Calculated properties

ωB97M-V//ωB97X-D3(BJ) predicts that gaseous SiMe2(OSiMe3)2 (name: octamethyltrisiloxane) has an energy change of the cation on relaxation from the neutral geometry of -0.82 eV.
ωB97M-V//ωB97X-D3(BJ) gives gaseous Mo(NtBu)(NH2)2 (name: diamido(tert-butylimido)molybdenum) (remark: a ground state's spin is unsure) an energy change of the cation on relaxation from the neutral geometry of -0.06 eV.
ωB97M-V//ωB97X-D3(BJ) predicts that gaseous TaF5(NMe3) (name: pentafluoro(trimethylamine)tantalum) has a ΔE for relaxation of the cation from the neutral geometry to a weakly bound fragment complex of -2.34 eV.
ωB97M-V//ωB97X-D3(BJ) predicts that gaseous WS (name: tungsten monosulfide) (remark: a ground state's spin is unsure) has an energy change of the cation on relaxation from the neutral geometry of -0.01 eV and a negative-ion energy change on relaxing from the neutral's geometry of -0.12 eV.
ωB97M-V//ωB97X-D3(BJ) gives gaseous Ti(OH)3 (name: trihydroxotitanium) an energy change of the cation on relaxation from the neutral geometry of -0.36 eV.
ωB97M-V//ωB97X-D3(BJ) gives gaseous PbBr (name: lead monobromide) an energy change of the cation on relaxation from the neutral geometry of -0.08 eV and a negative-ion energy change on relaxing from the neutral's geometry of -0.14 eV.
ωB97M-V//ωB97X-D3(BJ) predicts that gaseous RuOCl (name: chlorooxoruthenium) (remark: a ground state's spin is unsure; lacks the spin-orbit correction) has an energy change of the cation on relaxation from the neutral geometry of -0.68 eV.
ωB97M-V//ωB97X-D3(BJ) gives gaseous TaO(NH2) (name: amidooxotantalum) (remark: spin-contaminated) an energy change of the cation on relaxation from the neutral geometry of -0.11 eV and a negative-ion energy change on relaxing from the neutral's geometry of -0.17 eV.